{"compound": "La2ZnPtO6", "space_group": "P21/c, No. 14", "system": "(011) slab", "method": "r2SCAN meta-GGA", "remark": "may be polar", "surface energy σ [J m⁻²]": 1.8}
{"compound": "monoclinic lanthanum tantalate", "system": "Zr_Ta center", "method": "the study of a defect (r2SCAN, against HSE06's band edges)", "ΔH_f of the defect at E_F = E_VBM + E_g/2 in its most favorable growth limit [eV]": 0.05}
{"compound": "ordered Hf0.875Ti0.125O2", "space_group": "Fm-3m, No. 225", "system": "compare: mixture", "method": "GGA-PBEsol", "E_g (PBEsol) [eV]": 1.84}
{"compound": "InSn3Bi", "space_group": "P21/m, No. 11", "system": "(001) slab", "method": "r2SCAN+rVV10", "remark": "perhaps lowered by a distortion", "surface energy σ [J m⁻²]": 0.5}
{"compound": "Ni2Ir", "space_group": "Immm, No. 71", "system": "(110) slab", "method": "r2SCAN meta-GGA", "surface energy σ [J m⁻²]": 2.2}
{"compound": "copper disulfide", "space_group": "Pnnm, No. 58", "method": "r2SCAN meta-GGA", "formation energy [eV/atom]": -0.2}
{"compound": "YFeGe2O7", "space_group": "C2/m, No. 12", "method": "r2SCAN+U", "shear modulus [GPa]": 29, "Young's modulus [GPa]": 80}
{"compound": "Bi2Mn2O7", "space_group": "Fd-3m, No. 227", "method": "r2SCAN meta-GGA", "magnetic moment per atom [μ_B/atom]": 0.0}
{"compound": "vanadium monoxide", "space_group": "C2/m, No. 12", "method": "r2SCAN meta-GGA", "largest site-resolved magnetic moment [μB]": 1.56, "J_s [T]": 0.00, "magnitude of the spin polarization at the Fermi level [%]": 0.00}
{"compound": "ordered InSb0.5As0.5", "space_group": "P-4m2, No. 115", "system": "C_As center", "method": "a hydrogen-like model (on r2SCAN+rVV10's band mass)", "remark": "a hydrogen-like estimate", "acceptor level position above E_v [eV]": 0.04, "deepest defect transition level, from the nearer of the VBM and CBM [eV]": 0.04}
{"compound": "Ag2SiS3", "space_group": "P21/c", "method": "r2SCANh", "calculated smallest direct gap [eV]": 2.70, "calculated band gap in the presence of spin-orbit coupling [eV]": 2.49, "crystal density [g/cm^3]": 4.37, "E_compound − E_competing phases [meV per atom]": 1, "measured": "density 4.3988 g/cm³ (monoclinic, calculated from X-ray cell)"}
{"compound": "gadolinium oxyfluoride", "space_group": "R-3m, No. 166", "method": "r2SCAN meta-GGA", "crystal density [g/cm^3]": 7.70, "E_compound − E_competing phases [meV per atom]": -43, "cohesive energy (E_coh) [eV/atom]": 6.69, "measured": "GdOF (phase not stated): density 7.67 g/cm³"}